DFT results

r2SCAN with spin–orbit coupling run on BaTeS3 in Pnma finished: undoped Seebeck coefficient at 900 K in the density-of-states scattering model = -355 μV/K
r2SCAN run on 4H-SiC covered by Ti0.9La0.1O1.95 (remark: a learned potential made the glass) finished: dielectric film density = 3.689 g cm⁻³, high-frequency dielectric constant of the insulator = 4.467
r2SCAN run on monoclinic ScGa3N4 in Cm finished: rms displacement of Sc along the a axis at 298 K = 0.068 angstrom, r.m.s. amplitude of vibration of scandium parallel to the b axis at 298 K = 0.062 angstrom, root mean square atomic displacement (Sc, ∥ c, 298 K) = 0.063 angstrom, rms displacement of Ga along the a axis at 298 K = 0.063 angstrom, r.m.s. amplitude of vibration of gallium parallel to the b axis at 298 K = 0.062 angstrom, root mean square atomic displacement (Ga, ∥ c, 298 K) = 0.062 angstrom
r2SCAN run on trigonal Ba3Bi2TeO9 in P-3c1 finished: hole effective mass including the polaron correction = 3.1 m0